Calculated properties

| Compound | Symmetry | Method | Compression modulus [GPa] |
|---|---|---|---|
| Rb2SeBr4 | I4/mmm | BLYP | 7 |
| La₂CaGeO | P4/mmm | DFT (PBEsol) | 74 |
| MoTaAs₂ | Imm2 | DFT (PBEsol) | 197 |
| Ga3AlBAs5 | R3m | PET-MAD-S 1.6 (machine-learned potential) | 73 |
| Mg₂CaTe₃ | Cmcm | DFT (PBEsol) | 36 |
| Sn₂Ru₃CoMn₂ | Fmmm | MACE-MPA-0 (machine-learned potential) | 194 |
| Ba₂SbBr | R-3m | DFT (PBEsol) | 23 |
| SnGe₂SeTe₂ | P3m1 | DFT-LDA | 45 |
| Mg₃CdO₄ | Cmmm | DFT-LDA | 169 |
| Ag₂Au₂CaBa | P-3m1 | PET-OMAD-S (machine-learned potential) | 52 |
| AlNiMn | P4/nmm | DFT (PBEsol) | 204 |
| MgGdPtGe2 | I-4m2 | PET-OMat-S (machine-learned potential) | 90 |
| Ga₂ZnTe₂Se₂ | C2 | N12 | 36 |
| Mg₃Te₂S | Cm | PET-OMAD-S+D3(BJ) (machine-learned potential) | 28 |
| TaLi₃S₄ | P-43m | DFT (PBEsol) | 12 |
| ReTaS₃Te | P3m1 | rVV10 | 49 |
| Bi₄Al₃In | P3m1 | DFT (PBEsol) | 41 |
| BaAg2GaSn | Imm2 | DFT (PBEsol) | 57 |
| InPdPtLa | R3m | DFT (PBEsol) | 91 |
| BiMgCaI | R-3m | rVV10 | 24 |
| Al₄Zn₂PdNiEu₂ | Amm2 | r2SCAN meta-GGA | 77 |
| CuPt₃Mn₂ | P4/mmm | r2SCAN meta-GGA | 184 |
| PtPdW | Cmcm | PET-OMat-S (machine-learned potential) | 252 |
| SnPbMg₂S₄ | P2/m | PET-MAD-S 1.6 (machine-learned potential) | 63 |
| Ga2Al4Sb3As3 | Pmm2 | PET-OMAD-S+D3(BJ) (machine-learned potential) | 62 |
| antiperovskite Sc₃CSn | - | r2SCAN meta-GGA | 107 |
| AuNb | P4/mmm | DFT (PBEsol) | 199 |
| Mo₃V₄Zr | P4/mmm | DFT (PBEsol) | 200 |
| Cu₃Ca₂Si | R-3m | DFT (PBEsol) | 80 |
| AgMg4Zn | Cmmm | HSE06 hybrid DFT | 47 |
| YCuZn | Cmcm | PET-OMAD-S (machine-learned potential) | 82 |
| Cd₃PbSe₂Te₂ | Cm | PET-OMAD-S (machine-learned potential) | 31 |